{"compound": "rutile TiO2 with 2 Bi for Ti and 1 O vacancy in 12 formula units", "system": "lowest arrangement found, stress-free, space group P1, the ideal rutile cell's axes a ≤ b", "method": "DFT (LDA)", "remark": "the same calculation in r2SCAN+rVV10 missed its lab check; the rutile cell is partly reconstructed; the rutile cell can't hold a distortion that may lower it; functionals disagree on whether it's polar; the cell is polar, so this may be a frozen ferroelectric's response; undoped rutile TiO2 comes out much too soft", "soft-mode wavenumber along a [cm^-1]": 110, "soft-mode frequency ω_s in the b direction [cm^-1]": 183, "frequency of the soft mode polarized along c [cm^-1]": 106, "a-axis soft-mode contribution normalized to the a-axis ionic dielectric constant": 0.12, "relative contribution of the soft mode to the lattice dielectric constant along b": 0.11, "soft-mode fraction of the ionic dielectric tensor component ε_ion,cc": 0.13}
{"compound": "perovskite phase of CaHfO₃", "system": "P1̄ phase, (110) film, biaxial strain of 0%, a ≤ b in pseudocubic notation", "method": "DFT (LDA)", "remark": "the same calculation in r2SCAN+rVV10 missed its lab check; r2SCAN+rVV10 missed a lab check of how strain shifts anatase's soft mode", "soft-mode wavenumber along a [cm^-1]": 82, "soft-mode frequency ω_s in the b direction [cm^-1]": 183, "frequency of the soft mode polarized along c [cm^-1]": 183, "a-axis soft-mode contribution normalized to the a-axis ionic dielectric constant": 0.36, "relative contribution of the soft mode to the lattice dielectric constant along b": 0.21, "soft-mode fraction of the ionic dielectric tensor component ε_ion,cc": 0.22}
{"compound": "perovskite CaTiO3", "system": "(001) film at +1% biaxial strain, space group P1, pseudocubic axes a ≤ b", "method": "DFT-PBEsol", "remark": "the same calculation in r2SCAN+rVV10 missed its lab check; functionals disagree on how polar it is; the cell is polar, so this may be a frozen ferroelectric's response; r2SCAN+rVV10 missed a lab check of how strain shifts anatase's soft mode", "soft-mode wavenumber along a [cm^-1]": 80, "soft-mode frequency ω_s in the b direction [cm^-1]": 80, "frequency of the soft mode polarized along c [cm^-1]": 115, "a-axis soft-mode contribution normalized to the a-axis ionic dielectric constant": 0.52, "relative contribution of the soft mode to the lattice dielectric constant along b": 0.64, "soft-mode fraction of the ionic dielectric tensor component ε_ion,cc": 0.31}
{"compound": "Sr-substituted rutile TiO₂ (8-f.u. supercell, 1 Sr_Ti, 1 oxygen vacancy)", "system": "energetically most favorable arrangement found, stress-free monoclinic cell (Cm), referred to ideal rutile axes with a ≤ b", "method": "DFT-PBEsol", "remark": "the same calculation in r2SCAN+rVV10 missed its lab check; undoped rutile TiO2 comes out much too soft", "soft-mode wavenumber along a [cm^-1]": 23, "soft-mode frequency ω_s in the b direction [cm^-1]": 23, "frequency of the soft mode polarized along c [cm^-1]": 329, "a-axis soft-mode contribution normalized to the a-axis ionic dielectric constant": 0.16, "relative contribution of the soft mode to the lattice dielectric constant along b": 0.16, "soft-mode fraction of the ionic dielectric tensor component ε_ion,cc": 0.11}
{"compound": "perovskite SrTiO₃:La,Al (6 La_Sr + 6 Al_Ti per 8 f.u.)", "system": "one quasi-random cell, stress-free, space group Ama2, pseudocubic axes a ≤ b ≤ c", "method": "DFT (LDA)", "remark": "the same calculation in r2SCAN+rVV10 missed its lab check; omits the quantum motion that keeps real SrTiO3 non-polar", "soft-mode wavenumber along a [cm^-1]": 168, "soft-mode frequency ω_s in the b direction [cm^-1]": 169, "frequency of the soft mode polarized along c [cm^-1]": 169, "a-axis soft-mode contribution normalized to the a-axis ionic dielectric constant": 0.50, "relative contribution of the soft mode to the lattice dielectric constant along b": 0.26, "soft-mode fraction of the ionic dielectric tensor component ε_ion,cc": 0.26}
{"compound": "Ruddlesden-Popper form of Sr₃Sn₂O₇", "system": "Cmc21 symmetry, no applied stress, a ≤ b in the frame of the ideal RP cell", "method": "DFT (LDA)", "remark": "the same calculation in r2SCAN+rVV10 missed its lab check", "soft-mode wavenumber along a [cm^-1]": 144, "soft-mode frequency ω_s in the b direction [cm^-1]": 144, "frequency of the soft mode polarized along c [cm^-1]": 159, "a-axis soft-mode contribution normalized to the a-axis ionic dielectric constant": 0.18, "relative contribution of the soft mode to the lattice dielectric constant along b": 0.18, "soft-mode fraction of the ionic dielectric tensor component ε_ion,cc": 0.14}
{"compound": "anatase TiO2 with 2 Al for Ti and 1 Mo for Ti in 8 formula units", "system": "lowest arrangement found, stress-free, space group Cm, the ideal anatase cell's axes a ≤ b", "method": "DFT-PBEsol", "remark": "the same calculation in r2SCAN+rVV10 missed its lab check", "soft-mode wavenumber along a [cm^-1]": 199, "soft-mode frequency ω_s in the b direction [cm^-1]": 143, "frequency of the soft mode polarized along c [cm^-1]": 251, "a-axis soft-mode contribution normalized to the a-axis ionic dielectric constant": 0.23, "relative contribution of the soft mode to the lattice dielectric constant along b": 0.15, "soft-mode fraction of the ionic dielectric tensor component ε_ion,cc": 0.19}
{"compound": "Ruddlesden-Popper form of Sr₃Zr₂O₇", "system": "Cmc21 symmetry, no applied stress, a ≤ b in the frame of the ideal RP cell", "method": "DFT (LDA)", "remark": "the same calculation in r2SCAN+rVV10 missed its lab check", "soft-mode wavenumber along a [cm^-1]": 144, "soft-mode frequency ω_s in the b direction [cm^-1]": 144, "frequency of the soft mode polarized along c [cm^-1]": 159, "a-axis soft-mode contribution normalized to the a-axis ionic dielectric constant": 0.16, "relative contribution of the soft mode to the lattice dielectric constant along b": 0.16, "soft-mode fraction of the ionic dielectric tensor component ε_ion,cc": 0.16}
{"compound": "(Pb, F) co-doped rutile TiO₂ with 1 Pb replacing Ti and 2 F replacing O in 8 formula units", "system": "lowest-energy configuration found, zero stress, space group Imm2, ideal rutile axes a ≤ b", "method": "DFT-PBEsol", "remark": "the same calculation in r2SCAN+rVV10 missed its lab check; undoped rutile TiO2 comes out much too soft", "soft-mode wavenumber along a [cm^-1]": 201, "soft-mode frequency ω_s in the b direction [cm^-1]": 201, "frequency of the soft mode polarized along c [cm^-1]": 108, "a-axis soft-mode contribution normalized to the a-axis ionic dielectric constant": 0.39, "relative contribution of the soft mode to the lattice dielectric constant along b": 0.39, "soft-mode fraction of the ionic dielectric tensor component ε_ion,cc": 0.14}
{"compound": "MgO (halite structure)", "system": "(111) film clamped to the lattice of TiN, space group R-3m, pseudocubic axes a ≤ b ≤ c", "method": "r2SCAN+rVV10", "remark": "this method missed its lab check; functionals give different space groups; r2SCAN+rVV10 missed a lab check of how strain shifts anatase's soft mode", "soft-mode wavenumber along a [cm^-1]": 397, "soft-mode frequency ω_s in the b direction [cm^-1]": 397, "frequency of the soft mode polarized along c [cm^-1]": 397, "a-axis soft-mode contribution normalized to the a-axis ionic dielectric constant": 0.33, "relative contribution of the soft mode to the lattice dielectric constant along b": 0.33, "soft-mode fraction of the ionic dielectric tensor component ε_ion,cc": 0.33}
{"compound": "Ruddlesden-Popper form of Ba₂TiO₄", "system": "(001) film at +2% biaxial strain, space group Cmcm, the ideal Ruddlesden-Popper cell's axes a ≤ b", "method": "DFT (LDA)", "remark": "the same calculation in r2SCAN+rVV10 missed its lab check; r2SCAN+rVV10 missed a lab check of how strain shifts anatase's soft mode", "soft-mode wavenumber along a [cm^-1]": 127, "soft-mode frequency ω_s in the b direction [cm^-1]": 127, "frequency of the soft mode polarized along c [cm^-1]": 193, "a-axis soft-mode contribution normalized to the a-axis ionic dielectric constant": 0.52, "relative contribution of the soft mode to the lattice dielectric constant along b": 0.52, "soft-mode fraction of the ionic dielectric tensor component ε_ion,cc": 0.50}
{"compound": "anatase TiO2 with 2 Sc for Ti and 2 interstitial H in 8 formula units", "system": "lowest arrangement found, stress-free, space group P-1, the ideal anatase cell's axes a ≤ b", "method": "DFT-PBEsol", "remark": "the same calculation in r2SCAN+rVV10 missed its lab check", "soft-mode wavenumber along a [cm^-1]": 136, "soft-mode frequency ω_s in the b direction [cm^-1]": 71, "frequency of the soft mode polarized along c [cm^-1]": 270, "a-axis soft-mode contribution normalized to the a-axis ionic dielectric constant": 0.11, "relative contribution of the soft mode to the lattice dielectric constant along b": 0.15, "soft-mode fraction of the ionic dielectric tensor component ε_ion,cc": 0.13}
{"compound": "perovskite phase of KTaO₃", "system": "P4mm phase, (001) film, biaxial strain of -1%, a ≤ b in pseudocubic notation", "method": "DFT-PBEsol", "remark": "the same calculation in r2SCAN+rVV10 missed its lab check; functionals disagree on how polar it is; the cell is polar, so this may be a frozen ferroelectric's response; r2SCAN+rVV10 missed a lab check of how strain shifts anatase's soft mode; the soft mode is very sensitive to the pseudopotentials", "soft-mode wavenumber along a [cm^-1]": 137, "soft-mode frequency ω_s in the b direction [cm^-1]": 137, "frequency of the soft mode polarized along c [cm^-1]": 132, "a-axis soft-mode contribution normalized to the a-axis ionic dielectric constant": 0.80, "relative contribution of the soft mode to the lattice dielectric constant along b": 0.80, "soft-mode fraction of the ionic dielectric tensor component ε_ion,cc": 0.85}
{"compound": "perovskite SrTiO₃:La,Al (1 La_Sr + 1 Al_Ti per 4 f.u.)", "system": "lowest-energy configuration found, (001) film under 0% biaxial strain, space group P1, pseudocubic axes with a ≤ b", "method": "DFT-PBEsol", "remark": "the same calculation in r2SCAN+rVV10 missed its lab check; for one orientation of the dopants; the cell is polar, so this may be a frozen ferroelectric's response; r2SCAN+rVV10 missed a lab check of how strain shifts anatase's soft mode; omits the quantum motion that keeps real SrTiO3 non-polar", "soft-mode wavenumber along a [cm^-1]": 86, "soft-mode frequency ω_s in the b direction [cm^-1]": 97, "frequency of the soft mode polarized along c [cm^-1]": 144, "a-axis soft-mode contribution normalized to the a-axis ionic dielectric constant": 0.36, "relative contribution of the soft mode to the lattice dielectric constant along b": 0.62, "soft-mode fraction of the ionic dielectric tensor component ε_ion,cc": 0.22}
{"compound": "anatase TiO₂ supercell of 16 formula units with 1 Ga and 1 P substituting for Ti", "system": "space group P1, fully optimized lattice, most stable atomic arrangement found, axes referred to ideal anatase with a ≤ b", "method": "DFT (LDA)", "remark": "the same calculation in r2SCAN+rVV10 missed its lab check; the cell is polar, so this may be a frozen ferroelectric's response", "soft-mode wavenumber along a [cm^-1]": 253, "soft-mode frequency ω_s in the b direction [cm^-1]": 245, "frequency of the soft mode polarized along c [cm^-1]": 326, "a-axis soft-mode contribution normalized to the a-axis ionic dielectric constant": 0.16, "relative contribution of the soft mode to the lattice dielectric constant along b": 0.30, "soft-mode fraction of the ionic dielectric tensor component ε_ion,cc": 0.11}
{"compound": "perovskite BiAlO3", "system": "stress-free, space group R3c, pseudocubic axes a ≤ b ≤ c", "method": "DFT (LDA)", "remark": "the same calculation in r2SCAN+rVV10 missed its lab check; the cell is polar, so this may be a frozen ferroelectric's response", "soft-mode wavenumber along a [cm^-1]": 86, "soft-mode frequency ω_s in the b direction [cm^-1]": 86, "frequency of the soft mode polarized along c [cm^-1]": 86, "a-axis soft-mode contribution normalized to the a-axis ionic dielectric constant": 0.27, "relative contribution of the soft mode to the lattice dielectric constant along b": 0.21, "soft-mode fraction of the ionic dielectric tensor component ε_ion,cc": 0.21}